Computed values

monoclinic La$_{3}$Ga$_{5}$NbO$_{14}$ in C2, monoclinic was studied in DFT-r2SCAN, where its magnetisation equals 0.038 T. Electrons in BaYGe4N7 in P63mc was studied in r²SCAN + SOC, where its Seebeck coefficient at 600 K (doping 1e+18 per cm³) equals -414 μV/K, its Seebeck coefficient at 600 K (doping 1e+19 per cm³) equals -223 μV/K and its Seebeck coefficient at 600 K (doping 1e+20 per cm³) equals -77 μV/K. Within HSE06 + SOC, p-type carriers in monoclinic BaCaSiS$_{4}$ in P2$_{1}$/m, monoclinic is found to have a Seebeck coefficient at 300 K (doping 1e+18 per cm³) of 570 μV/K, a Seebeck coefficient at 300 K (doping 1e+19 per cm³) of 374 μV/K, a Seebeck coefficient at 300 K (doping 1e+20 per cm³) of 194 μV/K and a Seebeck coefficient at 300 K (doping 1e+21 per cm³) of 52 μV/K. Within DFT-r2SCAN, hexagonal ScNi$_{5}$ in P6/mmm, hexagonal is found to have a strongest Raman line of 179 cm-1. tetragonal Sr$_{2}$NiRhO$_{6}$ in I4/m, tetragonal was studied in DFT-HSE06, where its electronic permittivity equals 8.14, its refractive index equals 2.85, its birefringence equals 0.017, its reflectance below the gap equals 0.231 and its electronic polarisability equals 20.2 Å³ per formula unit. Holes in α-Sn2P2O7 in P21/c was studied in r²SCAN + SOC, where its Seebeck coefficient at 600 K (doping 1e+18 per cm³) equals 734 μV/K, its Seebeck coefficient at 600 K (doping 1e+19 per cm³) equals 536 μV/K, its Seebeck coefficient at 600 K (doping 1e+20 per cm³) equals 339 μV/K and its Seebeck coefficient at 600 K (doping 1e+21 per cm³) equals 154 μV/K. Cu2ZnSnTe2Se2 in Fmm2 (at 300 K) was studied in r²SCAN+rVV10, where its lattice thermal conductivity (a) equals 7.3 W/(m K), its lattice thermal conductivity (b) equals 7.3 W/(m K) and its lattice thermal conductivity (c) equals 6.0 W/(m K). orthorhombic MgZnPdO$_{4}$ in Imma, orthorhombic (600 K) was studied in DFT-r2SCAN, where its lattice thermal conductivity (a) equals 10 W/(m K), its lattice thermal conductivity (b) equals 14 W/(m K) and its lattice thermal conductivity (c) equals 11 W/(m K). BaAg2SnTeSe3 in P1 was studied in r²SCAN+rVV10 and r²SCAN, where its largest longitudinal e equals 0.37 C/m², its largest longitudinal d equals 11.5 pC/N, its largest shear d equals 28.8 pC/N, its size of hydrostatic d equals 6.3 pC/N, its largest longitudinal g equals 82.3 mV m/N and its largest thickness coupling k2 equals 2.3 %. Within r²SCAN+rVV10, monoclinic CdSnAsP in Cc, monoclinic is found to have an isochoric specific heat at 298 K of 0.275 J/(g K). Within r²SCAN+U and HSE06, monoclinic Y$_{2}$AlVO$_{6}$ in P2$_{1}$/c, monoclinic is found to have a strongest infrared line of 452 cm-1, a strongest infrared line's intensity of 1216 km/mol, a total infrared intensity of 9334 km/mol and a highest polar longitudinal frequency of 747 cm-1. Within DFT-r2SCAN, Sr2FeCrAsO3 in P4/nmm (at 600 K) is found to have a frequency below which heat is carried (50%) of 60 cm-1 and a frequency below which heat is carried (90%) of 246 cm-1. monoclinic CrP$_{2}$O$_{7}$ in P2$_{1}$, monoclinic was studied in r²SCAN+U and HSE06 (remark: signs depend on the cell's orientation), where its piezoelectric stress coefficient (e34) equals 0.31 C/m² and its piezoelectric stress coefficient (e36) equals 0.00 C/m². FeTi2O5 in Cmcm (at 600 K) was studied in r²SCAN+U, where its frequency below which heat is carried in 100 nm grains (50%) equals 95 cm-1 and its frequency below which heat is carried in 100 nm grains (90%) equals 389 cm-1. Within HSE06 + SOC, rhombohedral LaMg$_{3}$Sb$_{3}$ in R-3, rhombohedral is found to have a undoped conductivity over relaxation time (600 K) of 0.00072 ×10¹⁸ per Ω m s and a undoped conductivity over relaxation time (900 K) of 0.028 ×10¹⁸ per Ω m s. Within DFT-r2SCAN, tetragonal Ag$_{2}$SiP$_{2}$ in I-42d, tetragonal is found to have a vibrational free energy (50 K) of 40 meV/atom, a vibrational free energy (100 K) of 35 meV/atom, a vibrational free energy (200 K) of 15 meV/atom, a vibrational free energy (298 K) of -15 meV/atom, a vibrational free energy (600 K) of -147 meV/atom and a vibrational free energy (1000 K) of -379 meV/atom.